Crystal; Symmetry; System; Functional; Result
NbMo2C2; No. 166; -; r2SCAN+SOC; D(E) averaged from about 0.2 eV below to about 0.2 eV above EF 0.499 states/eV per atom
CaY2TiO6; No. 146; at the lattice parameters of CaIn2TiO6; HSE12; theoretical band gap 5.99 eV
Nb2Pd; I4/mcm; -1.6% biaxial strain in the (001) plane; r²SCAN; mean atomic volume 17.1 Å^3/atom
HfTiAg2; P4mm; -; PBEsol; "elastic stiffness coefficient c13 112.9 GPa; elastic stiffness coefficient c33 166.8 GPa; elastic stiffness coefficient c44 87.79 GPa; isotropically averaged Drude plasma energy 4.133 eV; intraband plasma frequency ωp (E ∥ ab) 4.373 eV; intraband plasma frequency ωp (E ∥ c) 3.605 eV"